First-principles data

otherwise H-passivated Si(110) surface, reaction PH3(g) → PH2* + H* (dissociative adsorption; PH2 goes to the Si atom and H to the Ge atom) at two bonded surface atoms (bare Si and bare Ge), 1.25 nm² cell; HSE06-D3(BJ)//r2SCAN+rVV10 (remark: r2SCAN+rVV10 missed its lab check on barriers); activation barrier (from the adsorbed state): 0.82 eV; transition-state energy (relative to the separated reactants): -0.42 eV; reverse barrier: 1.68 eV
methylated amorphous SiO2 (a model of SiOCH), with 2.8 Si-CH3 and 1.4 OH per nm², reaction O-H* + Ru(chd)(CO)3 → O-Ru(CO)3(chd·H)* (Ru(chd)(CO)3 = tricarbonyl(1,3-cyclohexadiene)ruthenium), 1.45 nm² cell; ωB97M-V//r2SCAN+rVV10 (remark: r2SCAN+rVV10 missed its lab check on barriers; one patch of a glass that a learned potential made; the slab may have a lower form); activation barrier (from the adsorbed state): 1.26 eV; transition-state energy (relative to the separated reactants): 0.56 eV
W(110) with a terrace Cl coverage of 0.9 nm⁻², etch step *W + *Cl → WCl(g) (the W is an adatom, and takes Cl from the terrace), 1.13 nm² cell; r2SCAN+rVV10 (remark: not checked against measurements; a higher saddle may lie on the way); activation barrier: 0.61 eV; reverse barrier (from the adsorbed products): 0.24 eV
otherwise H-covered Si(001)-2×1, reaction SiH2CH3* → SiH* + CH4(g) (elimination from an adsorbed fragment; the group's CH3 leaves with one of its own H atoms) at the two atoms of one dimer (Si-SiH2CH3 and Si-H), 2.36 nm² cell; ωB97M-V//r2SCAN+rVV10 (remark: not checked against measurements); activation barrier: 2.91 eV; reverse barrier (from the adsorbed products): 1.21 eV
OH-terminated amorphous HfO₂ (6.7 OH nm⁻²), reaction O-H* + SnCl4 → O-SnCl3* + HCl, 1.19 nm² cell; ωB97M-V//r2SCAN+rVV10 (remark: r2SCAN+rVV10 missed its lab check on barriers; a lower path may exist; one patch of a glass that a learned potential made; the saddle may be that of another motion); activation barrier (from the adsorbed state): 1.55 eV; transition-state energy (relative to the separated reactants): -0.64 eV
beta-Si₃N₄ (0001) surface, 6.0 NH₂/nm² + 6.0 NH/nm², reaction N-H* + MoF6 → N-MoF5* + HF (first ligand exchange), 1.50 nm² cell; RPBE//r2SCAN+rVV10 (remark: r2SCAN+rVV10 missed its lab check on barriers; a lower path may exist); activation barrier (from the adsorbed state): 1.09 eV; transition-state energy (relative to the separated reactants): 1.24 eV; overall barrier (largest rise from any state to a later one, desorption included): 1.24 eV
bare Cu(111), reaction Si(nBu)(OH)3 → C4H11O3Si* + H* (by O-H scission; Si(nBu)(OH)3 = butyltrihydroxysilane), 0.88 nm² cell; RPBE//r2SCAN+rVV10 (remark: r2SCAN+rVV10 missed its lab check on barriers; crowded by its periodic images); activation barrier (from the adsorbed state): 1.25 eV; transition-state energy (relative to the separated reactants): 1.78 eV
clean TiN(100), reaction BuSH → SH* + C4H9* (BuSH = butanethiol), 1.16 nm² cell; RPBE//r2SCAN+rVV10 (remark: r2SCAN+rVV10 missed its lab check on barriers); activation barrier (from the adsorbed state): 0.95 eV; transition-state energy (relative to the separated reactants): 1.13 eV
Cu2O(100) with 5.6 bridging OH per nm² (a model of copper's native oxide), carrying the product of O-H* + MoCl5 → O-MoCl4* + HCl, reaction MoCl4* + H2 → MoHCl3* + HCl, 1.43 nm² cell; optB88-vdW//r2SCAN+rVV10 (remark: not checked against measurements; a lower path may exist); activation barrier (from the adsorbed state): 1.21 eV; transition-state energy (relative to the separated reactants): 1.15 eV
(2×1) Ge(100) with one bromine atom chemisorbed on each atom of the surface dimers, etch step (*Ge)2(*GeBr)GeBr + HBr(g) → (*Ge)2GeBr2 + *GeHBr (HBr breaking the Ge-Ge dimer bond), 1.28 nm² cell; rev-vdW-DF2//r2SCAN+rVV10 (remark: r2SCAN+rVV10 missed its lab check on barriers); activation barrier (from the adsorbed state): 1.57 eV; transition-state energy (relative to the separated reactants): 1.38 eV; reverse barrier: 1.00 eV; overall barrier (largest rise from any state to a later one): 1.57 eV
OH-terminated amorphous Al₂O₃ (7.2 OH nm⁻²), reaction iPrOH → OiPr* + H* (by O-H scission; iPrOH = isopropanol), 1.11 nm² cell; ωB97M-V//r2SCAN+rVV10 (remark: r2SCAN+rVV10 missed its lab check on barriers; one patch of a glass that a learned potential made; the slab has a lower form); activation barrier (from the adsorbed state): 0.68 eV; transition-state energy (relative to the separated reactants): -0.58 eV
clean (0001) surface of ruthenium, reaction Ru(tmm)(CO)3 → Ru(tmm)(CO)2* + CO* (Ru(tmm)(CO)3 = tricarbonyl(trimethylenemethane)ruthenium), 1.01 nm² cell; optB88-vdW//r2SCAN+rVV10 (remark: r2SCAN+rVV10 missed its lab check on barriers; an unconfirmed saddle; the adsorbed molecule has a nearly broken bond); activation barrier (from the adsorbed state): 0.05 eV
glassy TiO₂, reaction Ti-O + HF → Ti-F + H-O of one molecule with one Ti-O bond, at one 1.78 Å bond picked for a low transition state, with the attacked Ti bonded to 5 O, and the leaving O to 2 Ti at an angle of 131° to the bond; PBE0-D3(BJ) on r2SCAN+rVV10 geometries (remark: barely checked against measurements; a learned potential made the glass; other bonds change too; probably about 0.2 eV too low, to judge by coupled cluster on molecules; the search is unsure in glasses with a metal; includes the molecule's move from another atom, where it may react more easily; the attacked bond doesn't fully break); activation barrier (from the molecule's lowest state beside the bond): 0.17 eV
hydroxylated monoclinic ZrO2(-111), with 4.5 bridging OH per nm², reaction Hacac → acac* + H* (by O-H scission; Hacac = acetylacetone (enol)), 1.33 nm² cell; r2SCAN+rVV10 (remark: this method missed its lab check on barriers; a lower path may exist); activation barrier (from the adsorbed state): 0.14 eV; transition-state energy (relative to the separated reactants): -1.13 eV
otherwise hydrogen-terminated Si(001) 2x1 surface, reaction Ge2H6(g) → GeH3* + GeH3* (dissociative adsorption; GeH3 goes to the Si atom and GeH3 to the As atom) at the two atoms of one dimer (bare Si and bare As), 2.36 nm² cell; HSE06-D3(BJ)//r2SCAN+rVV10 with a ωB97M-V cluster correction (remark: r2SCAN+rVV10 missed its lab check on barriers); activation barrier (from the adsorbed state): 0.78 eV; transition-state energy (relative to the separated reactants): 0.21 eV; overall barrier (largest rise from any state to a later one): 0.78 eV
clean CoSi₂(111) surface with Si-Co-Si trilayer termination, reaction H2 → H* + H*, 1.10 nm² cell; optB88-vdW//r2SCAN+rVV10 (remark: r2SCAN+rVV10 missed its lab check on barriers); activation barrier (from the adsorbed state): 0.52 eV; transition-state energy (relative to the separated reactants): 0.44 eV